Calculations on ZrVN2 in No. 166 with LDA yield a lowest q = 0 optical phonon frequency ν_opt (minus sign if imaginary) of 169.6 cm⁻¹.
With r²SCAN, we obtain for PtCuAl3 in No. 156 an average DOS within approximately ±0.2 eV of the Fermi level of 0.186 states/eV per atom, a G_VRH of 80.27 GPa, a VRH-averaged elastic modulus E of 201.6 GPa, a second-order elastic constant C11 of 229.6 GPa, a second-order elastic constant C12 of 90.07 GPa and a second-order elastic constant C13 of 71.97 GPa.
Calculations on ZrPtGe in No. 216 (at a pressure of 3 GPa) with HSE06@PBE yield a calculated direct band gap of 2.476 eV.
Calculations on Cd2HgSeTe2 in No. 119 with GGA-PBEsol yield a ΔHf of -0.33 eV/atom.